Computed values

Compound	Symmetry	lab value	Theory	Remark	Result
trigonal ULi₄K₂O₆	P-3m1, #164	-	HSE06	-	high-frequency dielectric constant 2.95; refraction index 1.72; n_max − n_min 0.021; reflectance R (hν < Eg) 0.070; electronic polarizability 16.6 Å³ per formula unit
rhombohedral SnCr₂MnO₆	R3, #146	-	HSE06	-	high-frequency dielectric constant 4.67; refraction index 2.16; n_max − n_min 0.023; reflectance R (hν < Eg) 0.135; electronic polarizability 14.1 Å³ per formula unit
triclinic VCaP₂O₇	P-1, #2	-	HSE06	-	high-frequency dielectric constant 2.85; refraction index 1.69; n_max − n_min 0.020; reflectance R (hν < Eg) 0.065; electronic polarizability 11.7 Å³ per formula unit
monoclinic Na₄Li₅B₃O₉	C2/c, #15	-	r2SCAN	-	high-frequency dielectric constant 2.43; phonon contribution to the static permittivity 5.71; refraction index 1.56; n_max − n_min 0.024; reflectance R (hν < Eg) 0.048; electronic polarizability 16.1 Å³ per formula unit
cubic dizinc titanate	Fd-3m, #227	refractive index = 2.17 (at 589 nm)	HSE06	-	high-frequency dielectric constant 4.24; refraction index 2.06; n_max − n_min 0.000; reflectance R (hν < Eg) 0.120; electronic polarizability 9.31 Å³ per formula unit
tetragonal thorium oxide telluride	P4/nmm, #129	-	r2SCAN	-	high-frequency dielectric constant 8.15; phonon contribution to the static permittivity 14.0; refraction index 2.85; n_max − n_min 0.419; reflectance R (hν < Eg) 0.231; electronic polarizability 12.3 Å³ per formula unit
monoclinic Sn₃In₂F₈	C2/c, #15	-	r2SCAN and r2SCAN+rVV10	-	high-frequency dielectric constant 3.32; refraction index 1.82; n_max − n_min 0.165; reflectance R (hν < Eg) 0.085; electronic polarizability 29.6 Å³ per formula unit; max. polar LO freq. 479 cm⁻¹
CsPbPS4	Pnma	-	r2SCAN and r2SCAN+rVV10	has imaginary modes	high-frequency dielectric constant 4.94; refraction index 2.22; n_max − n_min 0.319; reflectance R (hν < Eg) 0.144; electronic polarizability 26.2 Å³ per formula unit; max. polar LO freq. 587 cm⁻¹
trigonal Al₂Cs₂Sb₂O₇	P-3m1, #164	-	HSE06	-	high-frequency dielectric constant 2.96; refraction index 1.72; n_max − n_min 0.079; reflectance R (hν < Eg) 0.070; electronic polarizability 24.0 Å³ per formula unit
tetragonal Ta₂AgLaO₇	I-4m2, #119	-	HSE06	-	high-frequency dielectric constant 3.99; refraction index 2.00; n_max − n_min 0.027; reflectance R (hν < Eg) 0.111; electronic polarizability 19.3 Å³ per formula unit
orthorhombic Te₂SO₄F₆	P2₁2₁2₁, #19	-	r2SCAN	-	high-frequency dielectric constant 2.67; phonon contribution to the static permittivity 5.53; refraction index 1.63; n_max − n_min 0.094; reflectance R (hν < Eg) 0.058; electronic polarizability 16.9 Å³ per formula unit
tetragonal BiCa₂Ba₂SbSe	I4mm, #107	-	r2SCAN and r2SCAN+rVV10	-	high-frequency dielectric constant 9.20; phonon contribution to the static permittivity 25.8; refraction index 3.03; n_max − n_min 0.204; reflectance R (hν < Eg) 0.254; electronic polarizability 45.5 Å³ per formula unit
MgAl10O16	R3m	MgAl10O16 (spinel, Fd-3m): refractive index = 1.729 (at 589 nm, synthetic, MgO.5Al2O3)	HSE06	-	high-frequency dielectric constant 2.92; refraction index 1.71; n_max − n_min 0.012; reflectance R (hν < Eg) 0.069; electronic polarizability 23.4 Å³ per formula unit
tetragonal InPt₂Ti₂Sb	I-42d, #122	-	HSE06	-	high-frequency dielectric constant 17.5; refraction index 4.18; n_max − n_min 0.003; reflectance R (hν < Eg) 0.377; electronic polarizability 24.0 Å³ per formula unit
triclinic H₁₄SiC₄N₂F₆	P-1, #2	-	r2SCAN and r2SCAN+rVV10	-	high-frequency dielectric constant 2.15; phonon contribution to the static permittivity 1.86; refraction index 1.47; n_max − n_min 0.025; reflectance R (hν < Eg) 0.036; electronic polarizability 14.0 Å³ per formula unit
orthorhombic bismuth orthoniobate	Cmc2₁, #36	-	HSE06	-	high-frequency dielectric constant 5.45; refraction index 2.34; n_max − n_min 0.126; reflectance R (hν < Eg) 0.160; electronic polarizability 11.9 Å³ per formula unit